Computed values

DFT-PBEsol predicts that Sc4Zr3TiIn4 (space group C2/m) has a net magnetic moment μ of 0.17 μ_B/atom.

DFT-r2SCAN predicts that Ta2MoIr (space group P4/mmm) (with the lattice vectors of Ta2MoCo) (remark: doubtful: differences from other cells or methods may come from unequal k-meshes, smearings or other settings) has a lowest ω_opt(Γ) (< 0 if imaginary) of 119.9 cm-1.

HSEsol+SOC predicts that Ta3W (space group Immm) has a calculated electronic band gap of 0.00 eV.

HSE06+D3 predicts that RhGaBr6 (space group C2) has a mean bond length between the Ga site and its 6 nearest neighbours of 2.533 Å.

DFT (LDA) predicts that Sb3GaPAs3 (space group R3m) (with the lattice vectors of In3GaPAs3) has a N(E) within ~0.2 eV of E_F of 0.383 states/eV per atom.

r2SCAN-L gives W2MoGeC4 (space group P3m1) (with the lattice vectors of W2MoSiC4) a calculated electronic band gap of 0.00 eV.

vdW-DF-cx predicts that hexagonal Sb2Te (space group P-3m1) (-0.75% (10-10) biaxial strain) has a N(E) within ~0.2 eV of E_F of 0.082 states/eV per atom, an E(ε) − E(0) of 0.777 meV per atom and a mean in-plane normal stress in the tension-positive convention of -0.398 GPa.

DFT-HSE06 predicts that ordered Hf0.25Ti0.75P (space group Pm-3m) (with the lattice vectors of HfZr3P4) has a N(E) within ~0.2 eV of E_F of 0.649 states/eV per atom.